First-principles data

Compound & System & Functional & Remark & Result \\
\hline
α-Al$_2$O$_3$ (0001) (hydroxylated, bridging OH: 15.3 nm⁻²) & C atom (in C6H16HfN2; bonded to 3 H and N; one of 2 alike) of the adsorbed product of the step O-H* + O-Hf(NEtMe)3* → (O)2Hf(NEtMe)2* + HNEtMe (earlier: Hf(NEtMe)4 binds at O-H and loses NEtMe as HNEtMe), coverage 0.73 per nm² & r2SCAN ΔSCF on r2SCAN+rVV10 geometries & not checked against measurements; the product may have lower forms & XPS chemical shift of C 1s referenced to C bonded to 3 H and one N in TEMAHf vapor -1.08 eV; C 1s binding energy shift excluding final-state screening, with respect to C bonded to 3 H and N in gas-phase TEMAHf -0.44 eV; C 1s BE shift due to core-hole screening, relative to C coordinated by 3 H and N in gas-phase TEMAH -0.64 eV \\
α-cristobalite SiO2(101) with 4.9 single silanols per nm² & C atom (in C7H13HfN2; bonded to H, 2 C and Hf; one of 5 alike) of the adsorbed product of the step O-Hf(C5H5)(NMe2)2* + NH3 → O-Hf(C5H5)(NH2)(NMe2)* + HNMe2 (earlier: HfCp(NMe2)3 binds at O-H and loses NMe2 as HNMe2), coverage 0.61 per nm² & r2SCAN ΔSCF on r2SCAN+rVV10 geometries & not checked against measurements; the product may have lower forms & C 1s core-level shift (CLS) referenced to the C atom with H, 2 C and Hf neighbors in an isolated HfCp(NMe2)3 molecule 0.63 eV; initial-state part of the C 1s shift (relative to C bonded to H, 2 C and Hf in gaseous HfCp(NMe2)3) 1.06 eV; final-state (screening) part of the C 1s shift (relative to C bonded to H, 2 C and Hf in gaseous HfCp(NMe2)3) -0.43 eV \\
Mo(110), with half a layer of O in threefold hollows (2×1) & C atom (in C2H6Al; bonded to 3 H and Al; one of 2 alike) of reacted AlMe3 (split into C2H6Al (on O) and CH3 (on Mo)), coverage 0.89 per nm² & RPBE ΔSCF on r2SCAN+rVV10 geometries & not checked against measurements; other products may be lower & C 1s CLS (reference: C bonded to 3 H and Al in TMAl gas, WF of the adsorbate-free surface added) -1.18 eV \\
hydroxylated m-HfO$_2$($\bar{1}$11) slab with 2.3 singly coordinated and 2.3 bridge-bonded OH groups per nm² of surface & C atom (bonded to H and 2 C; one of 2 alike) of intact adsorbed thiophene, coverage 0.76 per nm² & r2SCAN ΔSCF on r2SCAN+rVV10 geometries & not checked against measurements & core-level C 1s binding-energy shift (relative to C bonded to H and 2 C in gaseous thiophene) -0.50 eV; initial-state part of the C 1s shift (relative to C bonded to H and 2 C in gaseous thiophene) 0.66 eV; final-state (screening) part of the C 1s shift (relative to C bonded to H and 2 C in gaseous thiophene) -1.16 eV \\
bare NiAl(110) surface & C atom (bonded to 3 H and N; one of 2 alike) of intact adsorbed HNMe2, coverage 1.08 per nm² & RPBE ΔSCF on r2SCAN+rVV10 geometries & not checked against measurements; the hole is probably overscreened in this small cell & core-level C 1s binding-energy shift (relative to C bonded to 3 H and N in gaseous HNMe2, after adding the adsorbate-free surface's work function) -0.67 eV \\
uncovered (111) face of copper & C atom (in C4FeO4; bonded to O and Fe; one of 2 alike) of reacted Fe(CO)5 (split into C4FeO4 (on Cu) and CO (on Cu)), coverage 1.14 per nm² & RPBE ΔSCF on r2SCAN+rVV10 geometries & not checked against measurements; other products may be lower & core-level C 1s binding-energy shift (relative to C bonded to O and Fe in gaseous Fe(CO)5, the mean over its unlike such atoms, after adding the adsorbate-free surface's work function) -3.13 eV \\
bare RuAl(110) & C atom (bonded to O and Cr; one of 2 alike) of intact adsorbed Cr(CO)6, coverage 1.00 per nm² & RPBE ΔSCF on r2SCAN+rVV10 geometries & not checked against measurements; at best metastable, as a reacted form is lower & binding-energy shift ΔE$_b$ of the C 1s photoemission peak after adding the work function of the surface without adsorbates, taking C attached to O and Cr in gas-phase Cr(CO)$_6$ as zero -3.15 eV \\
(2×2) phase of fcc-site O on Ir(111) at 1/4 ML coverage & C atom (in C6H15O3Si; bonded to 2 H, O and C; C-O 1.42 Å, C-C 1.51 Å; one of 2 alike) of reacted Si(OEt)4 (split into C6H15O3Si (on Ir and O) and C2H5O (on Ir)), coverage 0.98 per nm² & PBEsol ΔSCF on r2SCAN+rVV10 geometries & not checked against measurements; other products may be lower & core-level C 1s binding-energy shift (relative to C bonded to 2 H, O and C in gaseous Si(OEt)4, after adding the adsorbate-free surface's work function) -0.67 eV \\
uncovered (111) face of rhodium & C atom (bonded to 3 H and Al, and to Rh of the surface; one of 2 alike) of intact adsorbed AlMe3, coverage 1.01 per nm² & RPBE ΔSCF on r2SCAN+rVV10 geometries & not checked against measurements & C 1s CLS (reference: C bonded to 3 H and Al in TMAl gas, WF of the adsorbate-free surface added) -0.79 eV \\
adsorbate-free (111) surface of CoSi$_2$ with Si/Co/Si as its top three atomic layers & C atom (bonded to 3 H and N; one of 2 alike) of intact adsorbed SiMe3(NMe2), coverage 0.91 per nm² & r2SCAN ΔSCF on r2SCAN+rVV10 geometries & not checked against measurements & C 1s core-level shift vs. C bound to 3 H and N in gas-phase DMATMS after adding the work function of the adsorbate-free surface -0.28 eV; C 1s core-level shift in the initial-state approximation, referenced to C bonded to 3 H and N in gaseous Me3SiNMe2 and vacuum-aligned by adding the adsorbate-free surface's work function 1.90 eV; final-state contribution to the C 1s core-level shift relative to C bonded to 3 H and N in gas-phase SiMe3(NMe2) (work function of the adsorbate-free surface added) -2.18 eV \\
H/Si(111) (1 ML, one H on each top Si) & C atom (in C2H5; bonded to 3 H and C) of reacted C2H4 (turned into C2H5 (with H from the slab, on Si)), coverage 0.87 per nm² & PBEsol ΔSCF on r2SCAN+rVV10 geometries & not checked against measurements; other products may be lower & C 1s core-level shift with respect to C bound to 2 H and another C in gaseous C$_2$H$_4$ -1.55 eV \\
SiO$_2$ on the polar planes of SiC (4H polytype) & C atom (bonded to 4 Si at 1.86 to 1.91 Å; 2.2 Å from the defect's centre; 3.8 Å into the 4H-SiC from the interface at the Si face (0001) of 4H-SiC) at interstitial H (charge -1; 2.5 Å into the 4H-SiC from the interface at the Si face (0001) of 4H-SiC) in a stack & r2SCAN ΔSCF on HSE06 geometries & atoms' shifts narrowly missed their lab check; one small model of the interface & C 1s BE shift vs. the same atom without the defect -0.74 eV \\
β-Si$_3$N$_4$(0001) (6.0 NH$_2$/nm², 6.0 NH/nm²) & C atom (in C6H18N3Sn; bonded to 3 H and N; one of 6 alike) of the adsorbed product of the step N-H* + Sn(NMe2)4 → N-Sn(NMe2)3* + HNMe2, coverage 0.67 per nm² & r2SCAN ΔSCF on r2SCAN+rVV10 geometries & not checked against measurements; the product may have lower forms & C 1s CLS w.r.t. C coordinated to 3 H and 1 N in a free Sn(NMe2)4 molecule -0.96 eV; initial-state C 1s binding-energy shift vs. C bound to 3 H and N in gas-phase TDMASn -0.14 eV; final-state (screening) part of the C 1s shift (relative to C bonded to 3 H and N in gaseous Sn(NMe2)4) -0.82 eV \\
AlN(10$\bar{1}$0) slab with each top Al terminated by a single NH$_2$ and each top N by a single H & C atom (in C2H6Al; bonded to 3 H and Al; one of 2 alike) of the adsorbed product of the step N-H* + AlMe3 → N-AlMe2* + CH4, coverage 1.08 per nm² & r2SCAN ΔSCF on r2SCAN+rVV10 geometries & not checked against measurements; the product may have lower forms & C 1s core-level shift (CLS) referenced to C coordinated by 3 H and Al in the free AlMe3 molecule -1.71 eV; initial-state term of the carbon 1s core-level shift (CLS), taking carbon bonded to 3 H and Al in an isolated Al(CH₃)₃ molecule as zero -0.41 eV; final-state (screening) part of the C 1s shift (relative to C bonded to 3 H and Al in gaseous AlMe3) -1.30 eV \\
clean (010) face of orthorhombic NiSi (Pnma, shortest axis b) & C atom (bonded to 3 H and N; one of 2 alike) of intact adsorbed SiMe3(NMe2), coverage 0.89 per nm² & RPBE ΔSCF on r2SCAN+rVV10 geometries & not checked against measurements; the thin slab distorts; the surface is metastable, as it has a lower form & C 1s core-level shift vs. C bound to 3 H and N in gas-phase DMATMS after adding the work function of the adsorbate-free surface -0.65 eV \\
hydroxylated monoclinic ZrO2(-111), with 4.5 bridging OH per nm² & C atom (in C5H7O2; bonded to O and 2 C; one of 2 alike) of reacted acetylacetone (enol) (split into C5H7O2 (on Zr) and H (on O)), coverage 0.75 per nm² & r2SCAN ΔSCF on r2SCAN+rVV10 geometries & not checked against measurements; other products may be lower; less sure, as electrons probably drifted into a level that the hole pulls down & C 1s CLS (ref. C in gas-phase acacH, bonded to O and 2 C, heavy-neighbour distances 1.25, 1.43 and 1.50 Å) -1.15 eV; final-state (screening) part of the C 1s shift (relative to C bonded to O and 2 C in gaseous Hacac, 1.25, 1.43 and 1.50 Å from its heavy neighbours) -1.53 eV \\